First-principles data

## Ru(CH2C(CH)CH2) adsorbed on Al-terminated RuAl(100)
rev-vdW-DF2 results
minimum adsorbate–surface Ru–Al distance: 2.49 Å
d_min(Ru_ads-Ru_surf): 2.91 Å
minimum adsorbate–surface C–Al distance: 2.10 Å
intra-adsorbate Ru–C bond length: 2.03 Å
longest C-C bond length in the adsorbate: 1.47 Å